Hf-site Nb (site 2 of 3) in trigonal Hf3S4Te2 [P3m1] (1 out of 12) was studied in HSE06+D3(BJ), where its near-Fermi-level density of states (DOS, window half-width ≈ 0.4 eV) equals 0.213 states/eV per atom.
Within HSEsol, rhombohedral Cd5STe4 [R3m] is found to have a calculated minimum direct band gap of 0.984 eV.
Ca-site La in triclinic CuCaF5 [P-1] (1 out of 4) was studied in PBEsol (remark: not the ground state; doubtful: the cells may be in different spin or electronic states, so their differences needn't come from the stated change), where its a equals 5.518 Å, its lattice constant b equals 5.516 Å, its unit cell dimension c equals 7.741 Å and its per-atom volume change ΔV/V0 equals 3.234 %.
the tetragonal RhMo2V3(1 0 1) surface [P4/mmm] (film thickness 11.5 Å) was studied in BEEF-vdW (remark: doubtful: it includes the strain energy of another functional's geometry), where its surface energy equals 2.82 J/m².
Mn7As3P [Amm2] was studied in r2SCAN, where its average bond length from As to its 8 closest atoms equals 2.532 Å.
Within vdW-DF3-opt2, the monoclinic AlGa4N3P2(1 0 0) surface [C2] (film thickness 15.4 Å) (remark: doubtful: it includes the strain energy of another functional's geometry) is found to have a surface energy of 2.05 J/m².
the monoclinic SnGe2SeTe2(0 1 0) surface [Cm] (film thickness 8.3 Å) was studied in LDA (remark: doubtful: it includes the strain energy of another functional's geometry), where its surface energy equals 0.36 J/m².
monoclinic NiIrCa [C2/m] was studied in optB88-vdW, where its near-Fermi-level density of states (DOS, window half-width ≈ 0.4 eV) equals 0.737 states/eV per atom.
Within rev-vdW-DF2, triclinic Pt3PdK4Rb2Cs2Te8 [P1] (remark: doubtful) is found to have a directional harmonic mean hole mass ⟨1/mh*⟩⁻¹ of 1.183 m0.
Within MS0, the cubic MnK2H6(1 1 0) surface [Fm-3m] (film thickness 11.4 Å) is found to have an ionisation energy of 6.16 eV.
Within rVV10, As-site Sn in orthorhombic ScAsS3 [Pnma] (1 out of 8) is found to have a substitution energy E_sub of -0.37 eV.
Within LDA, the hexagonal Al3AuPt2Zr3(10-10) surface [P-62m] (film thickness 11.8 Å) (remark: doubtful: it includes the strain energy of another functional's geometry) is found to have a surface energy of 2.38 J/m².
Au-site Cd (site 1 of 2) in orthorhombic AgAu3La2 [Fmmm] (1 out of 18) was studied in SG4 (remark: doubtful: it includes the strain energy of another functional's geometry), where its substitution energy E_sub equals 0.38 eV.
Within rVV10, a neutral Se vacancy in triclinic Re2SeTe3 [P-1] (36-atom supercell, elemental reference states) is found to have an E_form of 3.21 eV.
Within WC, tetragonal AlInCu2Te4 [I-42m] (remark: doubtful: the gap is so narrow that the bands may be inverted) is found to have a me* of 0.05 m0.
Within HSE06, neutral antisite As on the Zr sublattice (14-fold site) in trigonal RhZr6As2 [P31m] (27-atom supercell, elemental reference states) (remark: doubtful: it includes the strain energy of another functional's geometry) is found to have an E_form of 0.17 eV.